formula; case; functional; remark; transition level above valence band of In0.5Ga0.5As (+1/0) [eV]
near-interfacial As DB site (backed by one In and two Ga) with hydrogen added to it in the Al2O3/In0.5Ga0.5As(110) heterostructure; distance into In0.5Ga0.5As from interface 1: 0.6 Å (upper (110) face of In0.5Ga0.5As, Al2O3 overlayer); HSE06; "one site in one model; one charge is only metastable; a lower structure may be missing; the carrier is trapped on other atoms nearby; this method missed its lab check"; -0.06